Simulation summary

ordered Mg₀.₂Zn₀.₈Se (I4̄) by HSE06 with spin-orbit coupling where it matters, at 300 K -> m*_DOS,e (HSE06) 0.15 mₑ
ordered Mg₀.₅Zn₀.₅S (I4̄2d) by HSE06 with spin-orbit coupling where it matters, at 300 K -> m*_DOS,e (HSE06) 0.24 mₑ
ordered MgTe₀.₇₅Se₀.₂₅ (P4̄m2) by HSE06 with spin-orbit coupling where it matters, at 300 K -> m*_DOS,e (HSE06) 0.22 mₑ
SiTe (silicon monotelluride) (Cmc2₁) by HSE06 with spin-orbit coupling where it matters, at 300 K -> m*_DOS,e (HSE06) 0.56 mₑ
AlGeSe (R3̄m) by HSE06 with spin-orbit coupling where it matters, at 300 K -> m*_DOS,e (HSE06) 1.72 mₑ
SrGa₂As₂O₇ (Pnma), carriers: electrons by HSE06 with spin-orbit coupling where it matters, at 300 K -> m*_DOS,e (HSE06) 2.47 mₑ
GaAl2N3 (Cm) by HSE06 with spin-orbit coupling where it matters, at 300 K -> m*_DOS,e (HSE06) 0.28 mₑ
ordered PbTe₀.₅Se₀.₅ (R3̄m) by HSE06 with spin-orbit coupling where it matters, at 300 K -> m*_DOS,e (HSE06) 0.15 mₑ
Ga4SiO8 (C2/m) by HSE06 with spin-orbit coupling where it matters, at 300 K -> m*_DOS,e (HSE06) 0.33 mₑ